DFT results

r2SCAN predicts that TiMo [Cmmm] has a shear modulus of 41 GPa and a Young's modulus of 114 GPa. r²SCAN+U predicts that Ca6MnSc(BO3)6 [P-1] has a calculated band gap of 1.5 eV. PBE0 gives Ca2Al6O11 [Pnnm] a static dielectric constant of 14. Experiment gives WB2 (phase not stated) a density of 13 g/cm³. r2SCAN gives hP12-WB2 [P63/mmc] a density of 12.46 g/cm³, an energy above competing phases of 37 meV/atom, a cohesive energy of 7.10 eV/atom and a states at Fermi level of 0.25 per eV per atom. r2SCAN predicts that the (0001) facet of Pt3AuBi8 [R-3] has a surface energy of 0.7 J/m2. r2SCAN predicts that MnFe6Sn [Cmmm] has a formation energy of 0.1 eV/atom. r2SCAN gives BaSeF [Cmce] a volume of 26 Å³/atom. r²SCAN+U gives K2NaCrF6 [Fm-3m] a bulk modulus of 52 GPa.